Simulation summary

crystal & space group & case & theory & remark & result \\
\hline
tetragonal Ga4V2Mg & I4/mmm & vanadium-site Zr, substituted fraction x = 1/8 & r2SCAN & doubtful: the cells may be in different spin or electronic states, so their differences needn't come from the stated change & average DOS within approximately ±0.4 eV of the Fermi level 0.330 states/eV per atom \\
orthorhombic aluminum oxide & Pbcn & O-site Ge (site 1 of 2), substituted fraction x = 1/24 & Hartree-Fock & - & theoretical gap between the highest occupied and lowest unoccupied levels 8.416 eV \\
enargite-type Cu3SbS4 & - & Sb-site Si, substituted fraction x = 1/4 & HSE06 & - & average DOS within approximately ±0.4 eV of the Fermi level 0.268 states/eV per atom \\
monoclinic SnSi2 & P2/m & neutral H interstitial, 24 atoms/cell & HSE06 & - & theoretical gap between the highest occupied and lowest unoccupied levels 0.000 eV \\
hexagonal SnSSe & P63mc & Sn-site Ga, substituted fraction x = 1/8 & rVV10 & doubtful: it relaxed to a cell whose proportions differ from the given one's by over 8% & ΔE_sub 0.56 eV \\
monoclinic GaAl7Co6 & Pm & - & r2SCAN & - & heat of formation -0.39 eV atom⁻¹ \\
Cr2TeO6 & - & slab model of the (001) surface, t ≈ 9 Å, outermost O atoms replaced with S & HSE12s & doubtful & electron work function 6.38 eV \\
rhombohedral niobium disulphide & R3m & two-dimensional (2D) nanosheet, 1-layer slab & r2SCAN+D3(BJ) & - & mean nearest-neighbor separation 2.476 Å; vertical height h between the lowest and highest atoms 3.048 Å; lattice constant a 3.380 Å \\
monoclinic Zn3Hg4CdTe8 & Cm & Hg-site Au (site 1 of 4), substituted fraction x = 1/12 & r2SCAN & - & ΔE_sub 0.62 eV \\
monoclinic AlTi2BaO6 & Cm & neutral missing Ti atom (5-fold site), 30-atom supercell, elemental reference states & HSE06 & doubtful: it includes the strain energy of another functional's geometry & formation energy 6.12 eV \\
MnPd12Sb3 & P4/mmm & neutral Pd vacancy (site 2 of 5), 32-atom cell, from the pure elements & SevenNet-l3i5 (machine-learned potential) & - & formation energy 0.84 eV \\
Hf3Zr3Fe8In2 & Cm & - & HSEsol & - & volume per atom 14.7 Å³ per atom \\